Computed values

* the gas-phase silylation Ta(N(CH3)2)5 + SiH4 → Ta(N(CH3)2)4(SiH3) + HN(CH3)2: PBE0-D3(BJ)//ωB97X-D3(BJ) (remark: not checked against measurements) reaction enthalpy at 298 K 50.6 kJ/mol
* gas-phase reaction Al(CH2CHCH2)(N(CH3)2)2 → Al(CH2CHCH2)(N(CH3)2) + N(CH3)2: RPBE//PBE0-D3(BJ) (remark: not checked against measurements) reaction enthalpy at 298 K 306.7 kJ/mol
* the gas-phase oxidative addition Rh(CH2CHCH2)(CO)2 + H2 → RhH2(CH2CHCH2)(CO)2: PW6B95-D3(BJ)//ωB97X-D3(BJ) (remark: the same calculation in ωB97M-V missed its lab check on transition metals' reaction enthalpies; a species has a lower, rearranged form) reaction enthalpy at 298 K 45.1 kJ/mol
* the gas-phase reaction ZrF4 + NH3 → ZrF3(NH2) + HF: r2SCAN-D4//PBE0-D3(BJ) (remark: not checked against measurements) reaction enthalpy at 298 K 115.9 kJ/mol
* gas-phase oxidative-addition reaction [Ir(acac)(CO)2] + CH4 → [IrH(acac)(CH3)(CO)2], acac: acetylacetonate: ωB97M-V//ωB97X-D3(BJ) (remark: this method missed its lab check on transition metals' reaction enthalpies; a species has a lower, rearranged form) reaction enthalpy at 298 K 50.3 kJ/mol, Gibbs energy of reaction at 100 °C and 1 bar 98.2 kJ/mol, Gibbs energy of reaction at 200 °C and 1 bar 111.5 kJ/mol, Gibbs energy of reaction at 300 °C and 1 bar 124.7 kJ/mol, Gibbs energy of reaction at 400 °C and 1 bar 137.7 kJ/mol
* the gas-phase addition VOCl3 + H2O → V(OH)2Cl3: PW6B95-D3(BJ)//ωB97X-D3(BJ) (remark: not checked against measurements) reaction enthalpy at 298 K 70.6 kJ/mol
* gas-phase reaction H2O → OH + H: ωB97M(2)//PBE0-D3(BJ) (remark: not checked against measurements) reaction enthalpy at 298 K 493.4 kJ/mol
* gas-phase protolysis Ru(C2H5)Cp(CO)2 + HN(CH3)2 → Ru(N(CH3)2)Cp(CO)2 + C2H6: r2SCAN-D4//ωB97X-D3(BJ) (remark: the same calculation in ωB97M-V missed its lab check on transition metals' reaction enthalpies) reaction enthalpy at 298 K 7.3 kJ/mol
* the gas-phase oxidative addition CuCl + CH3OH → CuH(CH3O)Cl: PBE0-D3(BJ)//ωB97X-D3(BJ) (remark: the same calculation in ωB97M-V missed its lab check on transition metals' reaction enthalpies; a species has a lower, rearranged form; a species is a high-lying triplet, not what would really form) reaction enthalpy at 298 K 191.3 kJ/mol
* formation of RhH2(OH)(CO)3 from RhH(CO)3 and H2O by gas-phase oxidative addition: r2SCAN-D4//ωB97X-D3(BJ) (remark: the same calculation in ωB97M-V missed its lab check on transition metals' reaction enthalpies; a species has a lower, rearranged form) reaction enthalpy at 298 K 62.7 kJ/mol
* gas-phase reaction SeH(vinyl) → Se + C2H4: PBE0-D3(BJ) (remark: not checked against measurements) reaction enthalpy at 298 K 169.1 kJ/mol, reaction entropy at 298 K and 1 bar 110 J/(mol K)
* ligand-exchange pathway from Nb(CH3O)5 + BH3 to NbH(CH3O)4 + BH2OCH3 in the gas phase: r2SCAN-D4//ωB97X-D3(BJ) (remark: not checked against measurements) reaction enthalpy at 298 K -32.7 kJ/mol
* abstraction reaction HfF4 + CH3 → HfF3 + CH3F in the gas phase: r2SCAN-D4//ωB97X-D3(BJ) (remark: the same calculation in ωB97M-V missed its lab check on transition metals' reaction enthalpies; strong spin-orbit coupling is left out) reaction enthalpy at 298 K 211.0 kJ/mol
* the gas-phase reaction Al(EtCp)(CH3)2 → Al(EtCp)(CH3) + CH3: rev-vdW-DF2//PBE0-D3(BJ) (remark: not checked against measurements) reaction enthalpy at 298 K 304.5 kJ/mol
* gas-phase reaction CH3C(O)CHCCH2 → CH2CCHCO + CH3: PBE0-D3(BJ) (remark: not checked against measurements) reaction enthalpy at 298 K 354.8 kJ/mol, reaction entropy at 298 K and 1 bar 165 J/(mol K)
* the gas-phase reaction Lu(NEtMe)3 → Lu(NHMe)(NEtMe)2 + C2H4: PBE0-D3(BJ) (remark: not checked against measurements) reaction enthalpy at 298 K 99.8 kJ/mol, reaction entropy at 298 K and 1 bar 183 J/(mol K)
* Ir(CH2CHCH2)(CO)3 + CH3OH → Ir(CH3O)(CO)3 + CH3CHCH2 (gas-phase protonolysis): CCSD(T)//ωB97X-D3(BJ) (remark: the same calculation in ωB97M-V missed its lab check on transition metals' reaction enthalpies) reaction enthalpy at 298 K 38.4 kJ/mol
* gas-phase reaction TiEt4 + H2S → TiEt3(SH) + C2H6: r2SCAN-D4//PBE0-D3(BJ) (remark: not checked against measurements) reaction enthalpy at 298 K -147.4 kJ/mol
* gas-phase reaction CH3CH(CH3)NC(CH3)NC(CH3)CH3 → CH3CHNC(CH3)NC(CH3)CH3 + CH3: rev-vdW-DF2//PBE0-D3(BJ) (remark: not checked against measurements) reaction enthalpy at 298 K 288.5 kJ/mol
* Al(CH3)2Cl + HN(CH3)2 → Al(N(CH3)2)(CH3)2 + HCl (protonolysis, gas phase): r2SCAN-D4//ωB97X-D3(BJ) reaction enthalpy at 298 K 74.8 kJ/mol
* gas-phase abstraction Ti(N(CH3)2)4 + H → Ti(CH3NCH2)(N(CH3)2)3 + H2: ωB97M-V//ωB97X-D3(BJ) (remark: this method missed its lab check on transition metals' reaction enthalpies) reaction enthalpy at 298 K -68.9 kJ/mol, Gibbs energy of reaction at 100 °C and 1 bar -81.1 kJ/mol, Gibbs energy of reaction at 200 °C and 1 bar -84.2 kJ/mol, Gibbs energy of reaction at 300 °C and 1 bar -87.4 kJ/mol, Gibbs energy of reaction at 400 °C and 1 bar -90.6 kJ/mol
* the gas-phase reaction SiH2(NHtBu)2 → SiH2(NH2)(NHtBu) + Me2C=CH2: PBE0-D3(BJ) (remark: not checked against measurements) reaction enthalpy at 298 K 69.6 kJ/mol, reaction entropy at 298 K and 1 bar 194 J/(mol K)
* the gas-phase reaction H2O + cyclo[OSiH2OSiH2OSiH2] → HOSiH2OSiH2OSiH2OH, second reactant: a molecular model of a siloxane ring of three Si; surface modeled: silica: ωB97M-V//ωB97X-D3(BJ) (remark: not checked against measurements) reaction enthalpy at 298 K -20.7 kJ/mol, Gibbs energy of reaction at 100 °C and 1 bar 21.0 kJ/mol, Gibbs energy of reaction at 200 °C and 1 bar 32.6 kJ/mol, Gibbs energy of reaction at 300 °C and 1 bar 44.1 kJ/mol, Gibbs energy of reaction at 400 °C and 1 bar 55.4 kJ/mol
* the gas-phase reaction SiMe3(NHSiMe3) + NH3 → SiMe2(NH2)(NHSiMe3) + CH4: PBE0-D3(BJ) reaction enthalpy at 298 K -62.1 kJ/mol, reaction entropy at 298 K and 1 bar -8 J/(mol K)